Calculated properties

With harmonic transition-state theory on rev-vdW-DF2, we obtain for the reaction of adsorbed TiBr₄ with adsorbed AlI₂ to give adsorbed AlBrI₂ and adsorbed TiBr₃ on Al-terminated γ-TiAl(110) (remark: this method missed its lab check on barriers; further bonds break past the saddle) a log10 of the forward rate constant in s⁻¹ (200 °C, per site at unit coverages) of 9.8, a log10 of the forward rate constant in s⁻¹ (300 °C, per site at unit coverages) of 10.3, a log10 of the forward rate constant in s⁻¹ (400 °C, per site at unit coverages) of 10.7 and a log10 of the backward rate constant in s⁻¹ (300 °C, per site at unit coverages) of 11.9. Calculations on acac_ad + CH₃CH₂OH_ad → Hacac_ad + CH₃CH₂O_ad on the (0001) surface of Co (Hacac: acetylacetone (enol), acac: acetylacetonate) with harmonic transition-state theory on rev-vdW-DF2 (remark: this method missed its lab check on barriers) yield a log10 of the forward rate constant in s⁻¹ (200 °C, per site at unit coverages) of 11.3, a log10 of the forward rate constant in s⁻¹ (300 °C, per site at unit coverages) of 11.4, a log10 of the forward rate constant in s⁻¹ (400 °C, per site at unit coverages) of 11.5 and a log10 of the backward rate constant in s⁻¹ (300 °C, per site at unit coverages) of 10.7. Calculations on the reaction between an adsorbed hydrogen atom and adsorbed Ru(CH₃CH(CH₂)CH₃)Cl₃ yielding surface-bound RuCl₃ and CH₃CH(CH₃)CH₃ on the aluminum-terminated RuAl(100) surface with harmonic transition-state theory on rev-vdW-DF2 (remark: this method missed its lab check on barriers; a lower minimum lies just before the saddle) yield a log10 of the forward rate constant in s⁻¹ (200 °C, per site at unit coverages) of 9.2, a log10 of the forward rate constant in s⁻¹ (300 °C, per site at unit coverages) of 9.9 and a log10 of the forward rate constant in s⁻¹ (400 °C, per site at unit coverages) of 10.5. Calculations on the reaction Ta(N(CH3)2)(NH)* + H* → Ta(NH)* + HN(CH3)2* on N-terminated ε-TaN(10-11) with harmonic transition-state theory on optB88-vdW//rev-vdW-DF2 (remark: the same calculation in rev-vdW-DF2 missed its lab check on barriers; the saddle is only one stage's, and another may be higher; DFT didn't follow the whole path) yield a log10 of the forward rate constant in s⁻¹ (200 °C, per site at unit coverages) of -8.9, a log10 of the forward rate constant in s⁻¹ (300 °C, per site at unit coverages) of -4.9, a log10 of the forward rate constant in s⁻¹ (400 °C, per site at unit coverages) of -2.1 and a log10 of the backward rate constant in s⁻¹ (300 °C, per site at unit coverages) of 4.8. Calculations on the reaction C2H5* → CH3* + CH2* on Al-terminated θ-CuAl2(001) with harmonic transition-state theory on r2SCAN+rVV10//rev-vdW-DF2 (remark: the same calculation in rev-vdW-DF2 missed its lab check on barriers) yield a log10 of the forward rate constant in s⁻¹ (200 °C) of -3.5, a log10 of the forward rate constant in s⁻¹ (300 °C) of -0.6, a log10 of the forward rate constant in s⁻¹ (400 °C) of 1.4 and a log10 of the backward rate constant in s⁻¹ (300 °C, per site at unit coverages) of -7.0. Calculations on the reaction SiFCH₃* → CH₃* + SiF* on Ni-terminated δ-Ni₂Si(100) (axes b < a < c) with harmonic transition-state theory on rev-vdW-DF2 (remark: this method missed its lab check on barriers) yield a log10 of the forward rate constant in s⁻¹ (200 °C) of 7.2, a log10 of the forward rate constant in s⁻¹ (300 °C) of 8.2, a log10 of the forward rate constant in s⁻¹ (400 °C) of 9.0 and a log10 of the backward rate constant in s⁻¹ (300 °C, per site at unit coverages) of 10.2. Calculations on HCO* decomposition into CH* and O* on iridium (111) precovered with 5.8 CH nm⁻² (A = 1.03 nm²) with harmonic transition-state theory on RPBE//rev-vdW-DF2 (remark: the barrier may be too high, as the path starts above the reactants' lowest state) yield a log10 of the forward rate constant in s⁻¹ (200 °C) of -7.2, a log10 of the forward rate constant in s⁻¹ (300 °C) of -3.7, a log10 of the forward rate constant in s⁻¹ (400 °C) of -1.2 and a log10 of the backward rate constant in s⁻¹ (300 °C, per site at unit coverages) of -0.8. Calculations on the reaction Ti(N(CH3)2)Cp(NH)* → Ti(N(CH3)2)(Cp)* + NH* on N/Ti-terminated TiN(100) with harmonic transition-state theory on rev-vdW-DF2 (remark: this method missed its lab check on barriers) yield a log10 of the forward rate constant in s⁻¹ (200 °C) of -12.2, a log10 of the forward rate constant in s⁻¹ (300 °C) of -7.7, a log10 of the forward rate constant in s⁻¹ (400 °C) of -4.5 and a log10 of the backward rate constant in s⁻¹ (300 °C, per site at unit coverages) of 8.4. Calculations on the reaction Mo((CH3)3CN)2(N(CH3)2)2* → Mo((CH3)3CN)2(N(CH3)2)* + N(CH3)2* on Mo(110) precovered with 4.6 O per nm² (1.75 nm² cell) with harmonic transition-state theory on optB88-vdW//rev-vdW-DF2 (remark: the same calculation in rev-vdW-DF2 missed its lab check on clean surfaces' barriers; may be too fast, as any rise to the separated fragments isn't counted) yield a log10 of the forward rate constant in s⁻¹ (200 °C) of 7.3, a log10 of the forward rate constant in s⁻¹ (300 °C) of 8.3, a log10 of the forward rate constant in s⁻¹ (400 °C) of 9.1 and a log10 of the reaction probability per collision from the gas (300 °C, if the layer doesn't block it) of 0.0. Calculations on Rh(CH₂CHCH₂)* + H* -> Rh* + CH₃CHCH₂* on rhodium(111) with harmonic transition-state theory on RPBE//rev-vdW-DF2 (remark: the saddle is only one stage's, and another may be higher; DFT didn't follow the whole path) yield a log10 of the forward rate constant in s⁻¹ (200 °C, per site at unit coverages) of 1.0, a log10 of the forward rate constant in s⁻¹ (300 °C, per site at unit coverages) of 3.0, a log10 of the forward rate constant in s⁻¹ (400 °C, per site at unit coverages) of 4.4 and a log10 of the backward rate constant in s⁻¹ (300 °C, per site at unit coverages) of 10.3. Calculations on SiClI* → SiI* + Cl* on the Si-terminated tetragonal MoSi₂(112) surface with harmonic transition-state theory on optB88-vdW//rev-vdW-DF2 (remark: the same calculation in rev-vdW-DF2 missed its lab check on barriers) yield a log10 of the forward rate constant in s⁻¹ (200 °C) of 9.3, a log10 of the forward rate constant in s⁻¹ (300 °C) of 9.8 and a log10 of the forward rate constant in s⁻¹ (400 °C) of 10.2. With harmonic transition-state theory on RPBE//rev-vdW-DF2, we obtain for the reaction cymene* + O* → cyclo[C(C(CH3)2)CHCHC(CH3)CHCH]* + OH* on Ru(0001) (cymene: p-cymene) a log10 of the forward rate constant in s⁻¹ (200 °C, per site at unit coverages) of 1.4, a log10 of the forward rate constant in s⁻¹ (300 °C, per site at unit coverages) of 3.6, a log10 of the forward rate constant in s⁻¹ (400 °C, per site at unit coverages) of 5.0 and a log10 of the backward rate constant in s⁻¹ (300 °C, per site at unit coverages) of 5.8. Calculations on SiCl₃I_ads → SiCl₂I_ads + Cl_ads on silicon-terminated TiSi₂(111) with the C54 structure with harmonic transition-state theory on RPBE//rev-vdW-DF2 (remark: the reactant is unbound in this method, so this means little) yield a log10 of the forward rate constant in s⁻¹ (200 °C) of 4.1, a log10 of the forward rate constant in s⁻¹ (300 °C) of 5.5 and a log10 of the forward rate constant in s⁻¹ (400 °C) of 6.6. Calculations on Ir(CH₂CHCH₂)₃(ads) → Ir(CH₂CHCH₂)₂(ads) + CH₂CHCH₂(ads) on IrSi(011) with Si termination, axes b < a < c with harmonic transition-state theory on rev-vdW-DF2 (remark: this method missed its lab check on barriers; the barrier may be far too high, as the path may not begin at the reactant's lowest pose; DFT didn't follow the whole path) yield a log10 of the forward rate constant in s⁻¹ (200 °C) of 4.4, a log10 of the forward rate constant in s⁻¹ (300 °C) of 5.9, a log10 of the forward rate constant in s⁻¹ (400 °C) of 6.9, a log10 of the backward rate constant in s⁻¹ (300 °C, per site at unit coverages) of -9.4 and a log10 of the reaction probability per collision from the gas (300 °C) of 0.0. Calculations on the reaction Ta(CH₃)₃Cl₂* + SiH₃* → Ta(CH₃)₃Cl* + SiH₃Cl* on the Si-terminated TaSi₂(10-12) surface with harmonic transition-state theory on RPBE//rev-vdW-DF2 (remark: further bonds break past the saddle) yield a log10 of the forward rate constant in s⁻¹ (200 °C, per site at unit coverages) of 0.0, a log10 of the forward rate constant in s⁻¹ (300 °C, per site at unit coverages) of 2.3, a log10 of the forward rate constant in s⁻¹ (400 °C, per site at unit coverages) of 4.0 and a log10 of the backward rate constant in s⁻¹ (300 °C, per site at unit coverages) of -1.9. With harmonic transition-state theory on optB88-vdW//rev-vdW-DF2, we obtain for the reaction cyclo[C(CH3)(SiH2)CHCHCHCH]* → (MeCp)* + SiH2* on Sc/Si-terminated ScSi(010) (axes c < a < b) (remark: the same calculation in rev-vdW-DF2 missed its lab check on barriers; the program warned about an electronic state) a log10 of the forward rate constant in s⁻¹ (200 °C) of 9.3, a log10 of the forward rate constant in s⁻¹ (300 °C) of 10.0, a log10 of the forward rate constant in s⁻¹ (400 °C) of 10.5 and a log10 of the backward rate constant in s⁻¹ (300 °C, per site at unit coverages) of -0.6.